Pb5Cu(SeO3)4Cl4 (C2/c); r²SCAN; mean Bader atomic volume of lead: 21.8 Å3; mean Bader atomic volume of copper: 9.6 Å3; mean Bader atomic volume of selenium: 15.9 Å3; mean Bader atomic volume of chlorine: 29.7 Å3; mean Bader atomic volume of oxygen: 14.2 Å3
IrNd₂K₂O₇ (No. 167); r²SCAN; mean Bader atomic volume of potassium: 17.6 Å3; mean Bader atomic volume of neodymium: 16.7 Å3; mean Bader atomic volume of iridium: 10.3 Å3; mean Bader atomic volume of oxygen: 14.0 Å3
BiAlAu (No. 129); r²SCAN; mean Bader atomic volume of gold: 30.2 Å3; mean Bader atomic volume of aluminum: 8.0 Å3; mean Bader atomic volume of bismuth: 27.8 Å3
ordered Na₀.₅Li₀.₅ZnH₃ (No. 15); r²SCAN; mean Bader atomic volume of sodium: 9.3 Å3; mean Bader atomic volume of lithium: 3.9 Å3; mean Bader atomic volume of zinc: 17.1 Å3; mean Bader atomic volume of hydrogen: 11.6 Å3
Cu₇Pd₂Ca₃ (No. 166); r²SCAN; mean Bader atomic volume of calcium: 13.4 Å3; mean Bader atomic volume of palladium: 19.1 Å3; mean Bader atomic volume of copper: 16.7 Å3
Sr2In7Ge (P-4m2); r²SCAN; mean Bader atomic volume of strontium: 22.9 Å3; mean Bader atomic volume of indium: 30.2 Å3; mean Bader atomic volume of germanium: 29.0 Å3
yttrium pentaphosphide (No. 11); r²SCAN; mean Bader atomic volume of yttrium: 15.7 Å3; mean Bader atomic volume of phosphorus: 21.4 Å3
AlMn₂Ag₂S₆ (No. 12); r²SCAN; mean Bader atomic volume of silver: 18.5 Å3; mean Bader atomic volume of manganese: 9.7 Å3; mean Bader atomic volume of aluminum: 4.5 Å3; mean Bader atomic volume of sulfur: 23.7 Å3
ScTeSe₄ (No. 12); r2SCAN+rVV10; mean Bader atomic volume of scandium: 10.6 Å3; mean Bader atomic volume of tellurium: 21.1 Å3; mean Bader atomic volume of selenium: 30.8 Å3
Ag3HfTe4 (P-43m); r2SCAN+rVV10; mean Bader atomic volume of silver: 23.8 Å3; mean Bader atomic volume of hafnium: 16.1 Å3; mean Bader atomic volume of tellurium: 41.3 Å3
NiSrRb₂F₆ (No. 225); r2SCAN+U; mean Bader atomic volume of rubidium: 25.2 Å3; mean Bader atomic volume of strontium: 16.0 Å3; mean Bader atomic volume of nickel: 8.7 Å3; mean Bader atomic volume of fluorine: 15.4 Å3
Cr₃RbO₈ (No. 12); r2SCAN+U; mean Bader atomic volume of rubidium: 26.1 Å3; mean Bader atomic volume of chromium: 7.4 Å3; mean Bader atomic volume of oxygen: 16.4 Å3
ZnAg₂Ca₅ (No. 140); r²SCAN; mean Bader atomic volume of calcium: 18.4 Å3; mean Bader atomic volume of silver: 42.1 Å3; mean Bader atomic volume of zinc: 60.0 Å3
Ti3PdAu (I4mm); r²SCAN; mean Bader atomic volume of titanium: 13.9 Å3; mean Bader atomic volume of palladium: 19.7 Å3; mean Bader atomic volume of gold: 21.8 Å3
IrBaGe₂ (No. 63); r²SCAN; mean Bader atomic volume of barium: 26.7 Å3; mean Bader atomic volume of iridium: 23.4 Å3; mean Bader atomic volume of germanium: 20.8 Å3
Y3Rh2Al9 (Immm); r²SCAN; mean Bader atomic volume of yttrium: 15.8 Å3; mean Bader atomic volume of rhodium: 28.3 Å3; mean Bader atomic volume of aluminum: 16.8 Å3
AgC₃O₄N (No. 61); r²SCAN; mean Bader atomic volume of silver: 18.3 Å3; mean Bader atomic volume of carbon: 7.3 Å3; mean Bader atomic volume of oxygen: 13.5 Å3; mean Bader atomic volume of nitrogen: 7.0 Å3
Y₇C₂Bi₃ (No. 65); r2SCAN+rVV10; mean Bader atomic volume of yttrium: 17.8 Å3; mean Bader atomic volume of carbon: 18.9 Å3; mean Bader atomic volume of bismuth: 44.4 Å3
IrLa₂Si₂ (No. 12); r²SCAN; mean Bader atomic volume of lanthanum: 22.7 Å3; mean Bader atomic volume of iridium: 27.1 Å3; mean Bader atomic volume of silicon: 22.2 Å3
CoCu₄Br₆F (No. 8); r2SCAN+U; mean Bader atomic volume of copper: 14.7 Å3; mean Bader atomic volume of cobalt: 11.6 Å3; mean Bader atomic volume of bromine: 32.1 Å3; mean Bader atomic volume of fluorine: 13.0 Å3
Bi₆Au₂Pd (No. 14); r2SCAN+rVV10; mean Bader atomic volume of palladium: 20.6 Å3; mean Bader atomic volume of gold: 24.7 Å3; mean Bader atomic volume of bismuth: 28.1 Å3
C₄H₁₀Cu₂I₂N₂ (No. 15); r2SCAN+rVV10; mean Bader atomic volume of nitrogen: 10.2 Å3; mean Bader atomic volume of hydrogen: 5.9 Å3; mean Bader atomic volume of copper: 13.9 Å3; mean Bader atomic volume of carbon: 7.6 Å3; mean Bader atomic volume of iodine: 43.3 Å3
Bi₈AgBa₄ (No. 25); r2SCAN+rVV10; mean Bader atomic volume of barium: 28.9 Å3; mean Bader atomic volume of silver: 23.6 Å3; mean Bader atomic volume of bismuth: 39.9 Å3
Al₃CuK₂F₁₂ (No. 166); r²SCAN; mean Bader atomic volume of potassium: 22.0 Å3; mean Bader atomic volume of copper: 12.9 Å3; mean Bader atomic volume of aluminum: 3.0 Å3; mean Bader atomic volume of fluorine: 14.2 Å3